formula, system, functional, remark, "Si 2p3/2 binding energy (referenced to the vacuum level of the adsorbate-free surface, calibrated to one measured line) [eV]", ΔE_B(Si 2p3/2) relative to the substrate line [eV], initial-state Si 2p3/2 chemical shift referenced to the substrate signal [eV], ΔBE_final(Si 2p3/2) vs. substrate peak [eV]
clean (100) surface of silicon with p(2×2) ordering of buckled dimers, "Si atom (in H8NSi3; bonded to 2 H and N, and to Si of the surface) of reacted trisilylamine (split into H8NSi3 (on Si) and H (on Si)), coverage 0.85 per nm²", r²SCAN ΔSCF on r²SCAN+rVV10 geometries, "its lab check passed, but had no case like this; other products may be lower", 105.94, 1.69, 0.59, 1.10
α-cristobalite SiO2(101) with 4.9 single silanols per nm², "Si atom (in a molecule with no bond to the surface; bonded to 3 H and N) of intact adsorbed SiH3(NiPr2), coverage 0.61 per nm²", r²SCAN ΔSCF on r²SCAN+rVV10 geometries, "its lab check passed, but had no case like this", 106.74, -1.90, -1.59, -0.31